Calculated properties

Calculations on rutile CrO2 in P42/mnm (started as Pnnm) with PW91 (remark: doubtful: it includes the strain energy of another functional's geometry) yield an E − E_rutile of 0.02 meV atom⁻¹.
Calculations on MgF2 in No. 74 (Imma input geometry) with PBE yield an E − E_rutile of 94.14 meV atom⁻¹.